r²SCAN+rVV10 gives delafossite CuAlO2 [R-3m] (remark: no self-trapped carrier was found) a self-trapping energy for holes of 0.00 eV.
r²SCAN+rVV10 predicts that NaZn₂GaSe₄ [I-42m] has a volume per atom of 24.3 A^3/atom.
DFT-r2SCAN predicts that the palladium silicide(10-10) surface [P-62m] has a specific surface energy of 1.54 J/m2.
DFT (LDA) predicts that TiTaSb [I4/mmm] has a volumetric mass density of 10.50 g/cm³, a decomposition energy ΔE_d (compound minus competing phases) of 26 meV per atom and a DOS at E_F of 0.59 per eV per atom.
DFT-r2SCAN gives CuHgInTe3 [C2221] a magnetic moment of 0.00 Bohr magnetons per atom.
rev-vdW-DF2 gives ScInTe3 [R3m] a magnetic moment of 0.00 Bohr magnetons per atom.
r²SCAN+rVV10 gives the Ta₃Al₂N(111) surface [P4₁32] a specific surface energy of 2.65 J/m2.
DFT-r2SCAN gives the Ti₅TaC₃(01-12) surface [P-3m1] (slab: large) a r2SCAN-calculated hydrogen adsorption energy ΔE_H of -1.121 eV.